Within r2SCAN, the 119Sn Mössbauer spectrum of Zn2Ga3Sn (Cmcm) is found to have a δ(Sn) relative to CaSnO₃ or SnO₂ of 2.63 mm/s, an electric quadrupole splitting at the tin nucleus of 0.71 mm/s, a principal EFG component V_zz at the Sn site of -7.86 ×10²¹ V/m² and a tin electric field gradient (EFG) asymmetry parameter of 0.78.
The 119Sn Mössbauer spectrum of Ca2SnGe (P21/m) was studied in r2SCAN, where its δ(Sn) relative to CaSnO₃ or SnO₂ equals 1.94 mm/s, its electric quadrupole splitting at the tin nucleus equals 1.74 mm/s, its principal EFG component V_zz at the Sn site equals -19.8 ×10²¹ V/m² and its tin electric field gradient (EFG) asymmetry parameter equals 0.61.
Within r2SCAN, the Mössbauer signal from 119Sn nuclei in Ca₃Au₉Sn₂ intermetallic (Immm) is found to have a δ(Sn) relative to CaSnO₃ or SnO₂ of 2.06 mm/s, an electric quadrupole splitting at the tin nucleus of -0.63 mm/s, a principal EFG component V_zz at the Sn site of 7.43 ×10²¹ V/m² and a tin electric field gradient (EFG) asymmetry parameter of 0.33.
Within r2SCAN, the Mössbauer signal from 119Sn nuclei in Rh₄Zn₂AlSn intermetallic (P4/mmm) is found to have a δ(Sn) relative to CaSnO₃ or SnO₂ of 1.24 mm/s, an electric quadrupole splitting at the tin nucleus of -0.06 mm/s, a principal EFG component V_zz at the Sn site of 0.75 ×10²¹ V/m² and a tin electric field gradient (EFG) asymmetry parameter of 0.00.